compound, space group, method, result
C13H15CuN3O6S, P-1, r2SCAN+rVV10, first-neighbor distance r(H–O) 0.97 Å; first-neighbor distance r(N–H) 1.02 Å; first-neighbor distance r(H–C) 1.08 Å; first-neighbor distance r(C–O) 1.24 Å; first-neighbor distance r(N–C) 1.33 Å; first-neighbor distance r(O–S) 1.46 Å
V₂FeSe₄, C2/m, DFT (r2SCAN), maximum spin moment within an atomic sphere 3.48 μ_B